Calculated properties

amorphous HfO2 film surface with an areal OH density of 6.7/nm², inhibitor layer of (3-aminopropyl)triethoxysilane (bound by APTES + H* → SiC7H18NO2* + C2H6O), 1.19 nm² surface unit cell by ωB97M-V//r2SCAN+rVV10 (remark: r2SCAN+rVV10 missed its lab check on layers' densities and losses; one patch of a glass that a learned potential made) → full-layer coverage, until sites run out or further molecules gain over 1.1 eV less than the first 1.7 molecules per nm²